{"compound": "diamond (carbon)", "system": "O–Ge complex (O(C)–Ge(C)), charge +1, spin 1/2, about Cs symmetry, nucleus: C with 4 C at 1.53 to 1.55 Å, 2.33 Å from the atom with the most spin", "method": "PBEsol on HSE06 geometries", "A_iso(¹³C) [MHz]": 25.4, "anisotropic ¹³C HFC A_aniso (A∥ = A_iso + 2A_aniso) [MHz]": 3.53, "net unpaired spin inside the atomic Voronoi polyhedron [electrons]": 0.029}
{"compound": "4H-silicon carbide", "system": "Hg dopant on a Si site, 4H polytype, charge -1, spin 1/2, on the hexagonal site of Si, about C1 symmetry, nucleus: C with 4 Si at 1.87 to 1.89 Å, 6.41 Å from the atom with the most spin", "method": "HSE06", "A_iso(¹³C) [MHz]": 9.17, "anisotropic ¹³C HFC A_aniso (A∥ = A_iso + 2A_aniso) [MHz]": 6.14, "net unpaired spin inside the atomic Voronoi polyhedron [electrons]": 0.052, "s-orbital spin population in the atom's PAW sphere [electrons]": 0.002, "integrated p spin density inside the atomic PAW sphere [electrons]": 0.033}